First-principles data

Compound & System & Method & Remark & Result \\
\hline
amorphous indium gallium zinc oxide with an atomic ratio of In:Ga:Zn = 3:2:1 & O atom (bonded to 1 In and 2 Ga at 1.85 to 2.20 Å), defect-free, quenched sample 6 & LAK on r²SCAN geometries & such values missed their lab check; a learned potential made the glass & NQCC C_Q for ¹⁷O 5.11 MHz \\
amorphous In-Zn-O with In:Zn = 1:1 & O atom (bonded to 2 In and 2 Zn; 2.90 Å from the defect) at an O vacancy with one H 2.0 Å away (charge -1; as H on metal; the missing O was bonded to 3 In and 1 Zn; the metals nearest to the vacant site are Zn at 1.5 Å, In at 2.0 Å, In at 2.3 Å, In at 2.8 Å and In at 3.0 Å) & HSE06 on r²SCAN geometries & such values missed their lab check; a learned potential made the glass; it may ionize in a larger cell; metals trap two of the electrons, and in HSE06 such forms are almost never as stable as charge +1; the sign means little, as η is near 1 & NQCC C_Q for ¹⁷O -3.28 MHz \\
amorphous indium gallium zinc oxide with an atomic ratio of In:Ga:Zn = 5:1:6 & O atom (bonded to 2 In and 1 Ga; to 3 In without the defect; 2.90 Å from the defect) at an O vacancy (charge +2; the missing O was bonded to 2 In and 2 Zn; nearest metals Zn at 2.2 Å, In at 2.2 Å, Zn at 2.6 Å, In at 2.6 Å and Ga at 3.3 Å) & LAK on r²SCAN geometries & such values missed their lab check; a learned potential made the glass & NQCC C_Q for ¹⁷O 5.19 MHz \\
amorphous In-Ga-Zn oxide (In:Ga:Zn = 1:3:6) & O atom (bonded to 4 Zn; 3.49 Å from the defect) at an O vacancy with one H 2.5 Å away (charge -1; as H on metal; the missing O was bonded to 1 Ga and 2 Zn; the metals nearest to the vacant site are Zn at 1.3 Å, Ga at 1.7 Å, Ga at 2.8 Å, Zn at 2.9 Å and Zn at 3.4 Å) & r2SCAN & such values missed their lab check; a learned potential made the glass; metals trap two of the electrons, and in HSE06 such forms are almost never as stable as charge +1 & NQCC C_Q for ¹⁷O 0.80 MHz; η_Q 0.29 \\
InGaZnO₄ quenched into the amorphous state at 270 K ps⁻¹ & O atom (bonded to 1 In and 2 Zn; 3.77 Å from the defect) at two interstitial H from a split H2 (charge 0; as one H on metal and a hydroxyl; the metals nearest to either H are Zn at 1.7 Å, In at 2.1 Å, Zn at 2.5 Å, Zn at 2.5 Å and In at 2.7 Å) & r2SCAN & such values missed their lab check; a learned potential made the glass & NQCC C_Q for ¹⁷O -3.09 MHz; η_Q 0.89 \\
amorphous indium gallium zinc oxide with an atomic ratio of In:Ga:Zn = 2:3:1 & O atom (bonded to 1 Ga and 2 Zn; 2.87 Å from the defect) at an O vacancy (charge +2; the missing O was bonded to 2 In and 2 Zn; nearest metals In at 1.8 Å, Zn at 2.0 Å, Zn at 2.3 Å, In at 3.0 Å and Ga at 3.3 Å) & r2SCAN & such values missed their lab check; a learned potential made the glass & NQCC C_Q for ¹⁷O 4.71 MHz; η_Q 0.60 \\
amorphous Ga-Zn-O with Ga:Zn = 5:1 & O atom (bonded to 2 Ga and 1 Zn; 2.86 Å from the defect) at an O vacancy with two H 2.7 and 4.2 Å away (charge +2; as one H on metal and a hydroxyl; the missing O was bonded to 3 Ga; the metals nearest to the vacant site are Ga at 2.0 Å, Ga at 2.1 Å, Ga at 2.4 Å, Ga at 2.8 Å and Ga at 3.4 Å) & LAK on r²SCAN geometries & such values missed their lab check; a learned potential made the glass & NQCC C_Q for ¹⁷O 5.68 MHz \\
amorphous In-Ga-O with In:Ga = 2:1 & O atom (bonded to 2 In and 1 Ga at 1.83 to 2.15 Å), defect-free, quenched sample 3 & r²SCAN with semicore states & such values missed their lab check; a learned potential made the glass & NQCC C_Q for ¹⁷O 3.64 MHz \\
amorphous indium gallium zinc oxide with an atomic ratio of In:Ga:Zn = 1:2:1 & O atom (bonded to 2 In and 1 Ga; 2.54 Å from the defect) at an O vacancy with one H 2.4 Å away (charge -1; as H on metal; the missing O was bonded to 3 Ga; the metals nearest to the vacant site are Ga at 1.4 Å, Zn at 2.0 Å, Ga at 2.3 Å, Zn at 3.0 Å and Ga at 3.2 Å) & r2SCAN & such values missed their lab check; a learned potential made the glass; metals trap two of the electrons, and in HSE06 such forms are almost never as stable as charge +1 & NQCC C_Q for ¹⁷O 5.37 MHz; η_Q 0.56 \\
amorphous indium gallium zinc oxide with an atomic ratio of In:Ga:Zn = 2:1:1 & O atom (bonded to 1 In, 1 Ga and 1 Zn; 3.76 Å from the defect) at an O vacancy holding one H (charge -1; as H on metal; the missing O was bonded to 3 In and 1 Zn; nearest metals In at 1.8 Å, In at 2.1 Å, Zn at 2.2 Å, In at 2.3 Å and Ga at 3.2 Å) & r2SCAN & such values missed their lab check; a learned potential made the glass; it may ionize in a larger cell; metals trap two of the electrons, and in HSE06 such forms are almost never as stable as charge +1; the sign means little, as η is near 1 & NQCC C_Q for ¹⁷O 4.80 MHz; η_Q 0.93 \\
amorphous Ga-Zn oxide (Ga:Zn = 1:5) & O atom (bonded to 2 Ga and 1 Zn; 3.27 Å from the defect) at interstitial H (charge +1; as a hydroxyl; nearest metals Zn at 2.4 Å, Zn at 2.4 Å, Zn at 2.5 Å, Zn at 2.5 Å and Zn at 2.7 Å) & HSE06 on r²SCAN geometries & such values missed their lab check; a learned potential made the glass & NQCC C_Q for ¹⁷O 4.80 MHz \\
amorphous Ga-Zn-O with Ga:Zn = 2:1 & O atom (bonded to 1 Ga and 3 Zn; 3.46 Å from the defect) at an O vacancy with one H 2.5 Å away (charge -1; as H on metal; the missing O was bonded to 2 Ga and 2 Zn; the metals nearest to the vacant site are Zn at 1.6 Å, Ga at 2.1 Å, Ga at 2.2 Å, Zn at 2.4 Å and Ga at 3.6 Å) & HSE06 on r²SCAN geometries & such values missed their lab check; a learned potential made the glass; metals trap two of the electrons & NQCC C_Q for ¹⁷O 1.06 MHz \\
amorphous indium gallium zinc oxide with an atomic ratio of In:Ga:Zn = 5:1:3 & O atom (bonded to 2 In and 1 Ga at 1.87 to 2.11 Å), defect-free, quenched sample 5 & r²SCAN with semicore states & such values missed their lab check; a learned potential made the glass & NQCC C_Q for ¹⁷O 5.71 MHz \\
amorphous indium gallium zinc oxide with an atomic ratio of In:Ga:Zn = 3:1:1 & O atom (bonded to 3 In and 1 Zn; 2.46 Å from the defect) at an O vacancy holding two H (charge 0; as two H on metals; the missing O was bonded to 1 In and 2 Ga; nearest metals Ga at 2.0 Å, Ga at 2.2 Å, In at 2.7 Å, In at 3.4 Å and In at 3.6 Å) & HSE06 on r²SCAN geometries & such values missed their lab check; a learned potential made the glass; the sign means little, as η is near 1 & NQCC C_Q for ¹⁷O 2.79 MHz \\
amorphous indium gallium zinc oxide with an atomic ratio of In:Ga:Zn = 1:3:2 & O atom (bonded to 2 Ga and 1 Zn; 3.53 Å from the defect) at an O vacancy (charge 0; the missing O was bonded to 1 In, 2 Ga and 1 Zn; nearest metals In at 1.6 Å, Ga at 2.0 Å, Zn at 2.1 Å, Ga at 2.2 Å and Zn at 3.6 Å) & LAK on r²SCAN geometries & such values missed their lab check; a learned potential made the glass & NQCC C_Q for ¹⁷O 5.44 MHz \\
amorphous In-Zn oxide (In:Zn = 2:1) & O atom (bonded to 2 In and 2 Zn; 3.93 Å from the defect) at an O vacancy holding one H (charge +1; as H on metal; the missing O was bonded to 3 In and 1 Zn; nearest metals In at 2.1 Å, Zn at 2.4 Å, In at 2.6 Å, In at 2.7 Å and In at 3.0 Å) & HSE06 on r²SCAN geometries & such values missed their lab check; a learned potential made the glass; includes a lasting rearrangement of the glass & NQCC C_Q for ¹⁷O -4.25 MHz \\